Simulation summary

According to RPBE//r²SCAN+rVV10, the reaction Si3H8(g) + H* → Si2H5* + SiH4(g) (exchange with a surface group; the molecule's Si atom gives one of its own H atoms to the leaving group, and takes the surface's) at a surface Si atom on hydrogen-terminated Si(111) surface (simulation cell of area 1.15 nm²) (remark: not checked against measurements) has a reactant E$_{ad}$ (negative for exothermic adsorption) of 0.16 eV, an energy of the separated products relative to the separated reactants of 0.03 eV, a reaction energy from isolated reactants to adsorbed products (before desorption) of 0.15 eV and a desorption energy E$_{des}$ of the gaseous product of -0.12 eV. At the RPBE//r²SCAN+rVV10 level, the etch step (*NH)(*O)2SiF + HF(g) → (*O)2SiF2···*NH2 (HF adding across the Si-N back bond; NH in place of one of the site's O neighbours) on α-cristobalite SiO$_{2}$(101) with 4.9 Q3 silanols per nm² (cell area 1.63 nm²) (remark: not checked against measurements) shows a binding energy of the reactant on the surface before reaction (negative if bound) of -0.26 eV, a reaction energy with the separated reactants as the zero of energy of 0.14 eV and a reaction energy from the separated reactants to the product, at the best site found of 0.01 eV.